With PET-MAD-S 1.6 (machine-learned potential), we obtain for cubic molybdenum gallium arsenide Mo6GaAs (Pm-3) a cell volume per atom of 15.1 A^3/atom.